crystal & symmetry & case & theory & remark & softest optical mode frequency at q = 0 (negative if unstable) [1/cm] \\
\hline
rhombohedral ordered In0.25Ga0.75Sb0.5As0.5 & No. 160 & - & PBEsol & - & 34.63 \\
Ga2B2AsBi3 & C2 & - & SevenNet-0 (machine-learned potential) & doubtful: it relaxed to a cell whose proportions differ from the given one's by over 8% & 33.17 \\
tetragonal FeNiZn2 & No. 123 & - & SevenNet-0 (machine-learned potential) & doubtful: it relaxed to a cell whose proportions differ from the given one's by over 8% & 102.5 \\
orthorhombic ZnBiBr & No. 63 & same cell size and shape as ZnBiI & rVV10 & - & 13.00 \\